Simulation summary

crystal, space group, system, method, result
trigonal LiBiSe2, No. 164, -, r2SCAN+rVV10, magnetization M 0.0 μB per atom
Mg18GeSe13S6, R-3, -, r2SCAN+rVV10, average volume per atom 20 Å3/atom
tetragonal CuGaSiTe4, No. 82, -, r2SCAN+rVV10, average volume per atom 29 Å3/atom
trigonal CaBi2O6, No. 162, -, r2SCAN+rVV10, magnetization M 0.0 μB per atom
tetragonal Ta7SnO, No. 119, -, r2SCAN, average volume per atom 17 Å3/atom
trigonal ScRh3Ga2, No. 164, neutral gallium-site vacancy (V(Ga)), r2SCAN, net moment change per monovacancy (ΔM_vac) 0.00 μB
La4In2Se7, P21/m, -, HSE06, theoretical band-gap energy 1.5 eV
rhombohedral AlTe, No. 166, -, vdW-DF-cx, average volume per atom 31 Å3/atom